DFT results

| Crystal | Functional | Remark | Result |
|---|---|---|---|
| anti-K2NiF4-type Ca4Bi2O(001)/tetragonal Ca4As2O(001) interface | r²SCAN+rVV10 | - | ideal work of separation 1.24 J/m²; shortest distance across the interface 3.00 angstrom; interfacial dipole 1.14 eV |
| hexagonal BeO(10-10)/tetragonal AgInS2(110) interface | r²SCAN+rVV10 | - | ideal work of separation 0.782 J/m²; shortest distance across the interface 2.16 angstrom; interfacial dipole -0.804 eV |
| trigonal Ti2O(01-11)/cubic CuCl(110) interface | r²SCAN+rVV10 | this method failed a lab check: work of separation | ideal work of separation 2.27 J/m² |
| Bi(0001) on Ca-ended CaZrO3(010) (orthorhombic perovskite structure) | r²SCAN+rVV10 | this method failed a lab check: a work of adhesion's change between two substrates | ideal work of separation 0.430 J/m²; work of adhesion Wad (at most 2γ_metal) 0.426 J/m²; contact angle (CA) 68.2 ° |
| P6/mmm TiB2(0001) on Pnma Sb2S3(100) | r²SCAN+rVV10 | this method failed a lab check: work of separation | ideal work of separation 3.38 J/m² |
| C2/m Sr2Ru3O10(10-1) on Fm-3m Co(100) | r²SCAN+rVV10 | - | ideal work of separation 3.33 J/m²; shortest distance across the interface 1.87 angstrom; Φ(Sr2Ru3O10) − Φ(Co) 0.876 eV |
| hexagonal ZnO(11-20)/rhombohedral CaPtF6(01-12) interface | r²SCAN+rVV10 | - | ideal work of separation 0.923 J/m²; shortest distance across the interface 2.10 angstrom; interfacial dipole -0.527 eV |
| face-centered cubic Ag(100)/hexagonal YSi2(11-20) interface, coincidence cell 3 | r²SCAN+rVV10 | - | ideal work of separation 1.56 J/m²; shortest distance across the interface 2.51 angstrom; Φ(Ag) − Φ(YSi2) 0.542 eV |
| face-centered cubic Pt(111)/cubic Na2S(111) interface | r²SCAN+rVV10 | this method failed a lab check: work of separation | ideal work of separation 1.01 J/m² |
| cubic ZnSe(100)/orthorhombic K2PtS2(011) interface | r²SCAN+rVV10 | - | ideal work of separation 0.781 J/m²; shortest distance across the interface 2.38 angstrom; interfacial dipole 2.48 eV |
| P21/c MoO2(10-1) on F-43m InAs(110) | r²SCAN+rVV10 | this method failed a lab check: work of separation | ideal work of separation 0.731 J/m² |
| orthorhombic GeSe(100)/orthorhombic CuSbS2(001) interface | r²SCAN+rVV10 | - | ideal work of separation 0.439 J/m²; shortest distance across the interface 2.44 angstrom; interfacial dipole -0.185 eV |
| orthorhombic CaSnO3(010)/cubic Si(110) interface | r²SCAN+rVV10 | - | ideal work of separation 2.38 J/m²; shortest distance across the interface 1.65 angstrom; interfacial dipole -0.884 eV |
| tetragonal Ba4Sb2O(001)/orthorhombic Bi2GeO5(100) interface | r²SCAN+rVV10 | - | ideal work of separation 1.29 J/m²; shortest distance across the interface 2.51 angstrom; interfacial dipole -2.28 eV |
| Fm-3m YN(100) on Fm-3m LiCl(100) | r²SCAN+rVV10 | - | ideal work of separation 1.13 J/m²; shortest distance across the interface 2.22 angstrom; interfacial dipole -1.27 eV |
| TaN-terminated ε-TaN-type TaN(11−21) with a TiN(001) overlayer | r²SCAN+rVV10 | - | ideal work of separation 2.59 J/m²; work of adhesion Wad (at most 2γ_metal) 2.59 J/m²; contact angle (CA) 63.0 °; interfacial spacing d 2.17 angstrom |